Computed values

PBE0 predicts that Ca$_{2}$(CN$_{2}$)F$_{2}$ [P2$_{1}$/m] has a net magnetization of 0.00 μB/atom.
DFT (r2SCAN) gives Nb$_{6}$ZnTe [Pm-3] a net magnetization of 0.00 μB/atom.
DFT (r2SCAN) predicts that RhSn$_{2}$ [Fm-3m] has a net magnetization of 0.00 μB/atom.
DFT (PBE) predicts that NbV$_{6}$Sb [Pmm2] has a net magnetization of 0.00 μB/atom.
r²SCAN+rVV10 predicts that RbSnBr3 [R-3] has a net magnetization of 0.00 μB/atom.
DFT (r2SCAN) predicts that K$_{3}$AgCl$_{4}$ [Pmm2] has a net magnetization of 0.00 μB/atom.
DFT (r2SCAN) predicts that Li3AuN4 [P-3m1] has a net magnetization of 0.00 μB/atom.
r²SCAN+rVV10 gives SrSn$_{2}$Cl$_{6}$ [P3] a net magnetization of 0.00 μB/atom.
r²SCAN+rVV10 gives Tl$_{2}$TeBr$_{6}$ [P4/mnc] a net magnetization of 0.00 μB/atom.
rev-vdW-DF2 predicts that RbNaSn$_{2}$P$_{2}$ [P-3m1] has a net magnetization of 0.00 μB/atom.
r²SCAN+rVV10 gives Zr$_{4}$HCl$_{4}$ [R3m] (remark: the magnetic order is undecided) a net magnetization of 0.05 μB/atom.
r²SCAN+rVV10 gives InVSe$_{2}$ [P-6m2] a net magnetization of 0.00 μB/atom.
DFT (r2SCAN) predicts that Li2ZnF4 [C2/m] has a net magnetization of 0.00 μB/atom.
DFT (r2SCAN) predicts that Na$_{3}$Al$_{2}$O$_{4}$F [R-3m] has a net magnetization of 0.00 μB/atom.
DFT (r2SCAN) predicts that Ca6La6O3(BO3)8 [Cm] has a net magnetization of 0.00 μB/atom.
HSE06+D3 gives CaAl2Se4 [R-3m] a net magnetization of 0.00 μB/atom.
DFT (r2SCAN) predicts that LaF$_{3}$ [Pmmn] has a net magnetization of 0.00 μB/atom.
DFT (r2SCAN) gives Heusler Ni$_{2}$ZrGa [Fm-3m] a net magnetization of 0.00 μB/atom.
r²SCAN+rVV10 predicts that ScHI$_{2}$ [Immm] has a net magnetization of 0.00 μB/atom.
hybrid DFT (HSE06) predicts that cotunnite-type CaCl$_{2}$ has a net magnetization of 0.00 μB/atom.
r²SCAN+rVV10 predicts that HgCl$_{2}$·H$_{2}$O [P2$_{1}$] has a net magnetization of 0.00 μB/atom.
DFT (r2SCAN) gives Ba$_{2}$NbO$_{2}$F$_{5}$ [Cc] a net magnetization of 0.00 μB/atom.
rev-vdW-DF2 gives PbNbS$_{2}$ [P6$_{3}$/mmc] a net magnetization of 0.00 μB/atom.
DFT (r2SCAN) predicts that B33 HfPt [Cmcm] has a net magnetization of 0.00 μB/atom.
r²SCAN+rVV10 predicts that Ba2Pt2I [P63/mmc] (remark: the magnetic order is undecided) has a net magnetization of 0.04 μB/atom.
r²SCAN+rVV10 predicts that KMn$_{2}$AuAs$_{2}$ [I4mm] has a net magnetization of 0.00 μB/atom.
DFT (r2SCAN) predicts that SrZnSi [P6$_{3}$/mmc] has a net magnetization of 0.00 μB/atom.
r²SCAN+D4 gives CuTaBr$_{3}$Cl$_{3}$ [R3] a net magnetization of 0.00 μB/atom.
r²SCAN+rVV10 predicts that Sr8Sb4H2O [I4/mmm] has a net magnetization of 0.00 μB/atom.
DFT (r2SCAN) gives CaP2O6 [C2/m] a net magnetization of 0.00 μB/atom.
DFT (r2SCAN) predicts that Na$_{2}$PdSe$_{2}$ [Cmc2$_{1}$] has a net magnetization of 0.00 μB/atom.
r²SCAN+rVV10 predicts that Rb2CaH4 [I4/mmm] has a net magnetization of 0.00 μB/atom.